Formula; Symmetry; Case; Method; Remark; Result
Li2Ni3SbO8; R-3m; +1.5% biaxial strain in the (0001) plane; MACE-MPA-0 (machine-learned potential); -; "energy relative to the unstrained cell 3.145 meV/atom; mean in-plane stress, positive in tension 3.146 GPa"
LuYCl6; -; 2D sheet, biaxial strain ε∥ = +0.75%; PBE; -; "energy relative to the unstrained cell 0.038 meV/atom; mean in-plane stress, positive in tension 0.200 N/m"
Ga2ScYO6; P2_1/c; (001) in-plane biaxial strain of -2%; SevenNet-0 (machine-learned potential); -; "energy relative to the unstrained cell 7.116 meV/atom; mean in-plane stress, positive in tension -4.609 GPa"
cotunnite hafnium oxide; Pnma; (100) in-plane biaxial strain of -2.25%; r2SCAN; doubtful; energy relative to the unstrained cell 15.43 meV/atom
Si3Ge2Sn; P3m1; -1% [0001] uniaxial strain; GFN1-xTB (tight binding); -; "energy relative to the unstrained cell 0.910 meV/atom; uniaxial stress, positive in tension -1.195 GPa"
Ti6BSi2; P-62m; +1.6% biaxial strain in the (0001) plane, other dimensions held; MACE-MPA-0 (machine-learned potential); -; "energy relative to the unstrained cell 8.105 meV/atom; mean in-plane stress, positive in tension 5.351 GPa"
Sn2Cu3Ni3; Amm2; (100) in-plane biaxial strain of -2.4%; MACE-MPA-0 (machine-learned potential); -; "energy relative to the unstrained cell 11.39 meV/atom; mean in-plane stress, positive in tension -5.902 GPa"
Ti2PbSrO6; Pmm2; (100) in-plane biaxial strain of +0.8%; MACE-MPA-0 (machine-learned potential); -; "energy relative to the unstrained cell 0.739 meV/atom; mean in-plane stress, positive in tension 1.119 GPa"
wurtzite gallium arsenide; -; (0001) in-plane biaxial strain of -0.75%; Tersoff (force field); -; "energy relative to the unstrained cell 1.112 meV/atom; mean in-plane stress, positive in tension -1.059 GPa"
NbMnCoAl; F-43m; -1% biaxial strain in the (001) plane; r2SCAN; -; "energy relative to the unstrained cell 3.565 meV/atom; mean in-plane stress, positive in tension -4.473 GPa"
MoS2 (molybdenum disulfide); -; 2D sheet, biaxial strain ε∥ = +1%; PBE; -; "energy relative to the unstrained cell 2.343 meV/atom; mean in-plane stress, positive in tension 1.372 N/m"
PbCd3S2Se2; Cm; -1% biaxial strain in the (100) plane; PBEsol; -; "energy relative to the unstrained cell 0.841 meV/atom; mean in-plane stress, positive in tension -0.390 GPa"
PtSSe; -; 2D sheet, biaxial strain ε∥ = +1%; GFN1-xTB (tight binding); -; "energy relative to the unstrained cell 1.702 meV/atom; mean in-plane stress, positive in tension 0.701 N/m"
IrRhO4; Cmmm; +1.12% shear deformation between [100] and [001]; PET-OMat-S (machine-learned potential); -; "energy relative to the unstrained cell 0.470 meV/atom; shear stress 1.258 GPa"
ordered Sn0.5Si0.5O2; P2_1; +3.6% shear deformation between [100] and [010]; MACE-MPA-0 (machine-learned potential); -; "energy relative to the unstrained cell 1.322 meV/atom; shear stress 0.746 GPa"
Cd4SSe2Te; P3m1; (0001) in-plane biaxial strain of -0.5%; PET-OMat-S (machine-learned potential); -; "energy relative to the unstrained cell 0.344 meV/atom; mean in-plane stress, positive in tension -0.375 GPa"
SrMgSe2; R-3m; -1.5% biaxial strain in the (0001) plane; PBEsol+D3; -; "energy relative to the unstrained cell 3.640 meV/atom; mean in-plane stress, positive in tension -1.634 GPa"
MgCoNi2C; P4/mmm; +1.5% shear strain between [100] and [001]; PBE; doubtful: it includes the strain energy of another functional's geometry; energy relative to the unstrained cell 0.677 meV/atom
Na4AsBr; I4/mmm; (001) in-plane biaxial strain of -2%; vdW-DF-C09; -; "energy relative to the unstrained cell 3.154 meV/atom; mean in-plane stress, positive in tension -0.912 GPa"
NaLiSbNbS6; R3; +4.5% strain along the [0001] axis, no transverse cell relaxation; PBE; -; "energy relative to the unstrained cell 3.509 meV/atom; uniaxial stress, positive in tension 1.020 GPa"
Li3N-type sodium nitride; -; +1.12% shear deformation between [0001] and [1-100]; SevenNet-0 (machine-learned potential); -; "energy relative to the unstrained cell 0.120 meV/atom; shear stress 0.164 GPa"
rosiaite-type strontium metaantimonate; -; (0001) in-plane biaxial strain of +3%; PBE; -; "energy relative to the unstrained cell 21.19 meV/atom; mean in-plane stress, positive in tension 7.472 GPa"
SiP2O7 (silicon pyrophosphate); P6_3/m; (0001) in-plane biaxial strain of +1.5%; SevenNet-0 (machine-learned potential); -; "energy relative to the unstrained cell 2.208 meV/atom; mean in-plane stress, positive in tension 1.967 GPa"
ordered MoSe0.5Te1.5; P3m1; (0001) in-plane biaxial strain of -0.75%; CHGNet 0.3.0+D3(BJ) (machine-learned potential); -; "energy relative to the unstrained cell 1.341 meV/atom; mean in-plane stress, positive in tension -1.190 GPa"